Simulation summary

Compound; Case; Method; Remark; Lowest segregation energy, referenced to a substitutional site in bulk Cu (negative values favour segregation) [eV]
Ti solute at the Σ9 (111)/(-1-15)[1-10] asymmetric tilt GB in fcc Cu; 1 solute atom per 1.00 nm²; RPBE; the same calculation in r2SCAN missed its lab check; -0.26